Calculated properties

We ran r2SCAN+rVV10 on a (001)-oriented surface of strontium aluminum nitride (Sr3AlN3) in C2/m, #12 and found that its surface energy is 1.16 J/m2.
When a (10-14)-oriented surface of silver bismuth sulfide (AgBiS2) in R-3m, #166 is calculated with r2SCAN+rVV10, the surface energy is 0.48 J/m2.
We ran DFT-r2SCAN on a (100)-oriented surface of hafnium tungsten osmium nitride (Hf3WOs2N) in Fd-3m, #227 and found that its surface energy is 3.02 J/m2.
When the (211) surface of RbZnH2 in P4/mbm is calculated with r2SCAN+rVV10, the surface energy is 0.16 J/m2.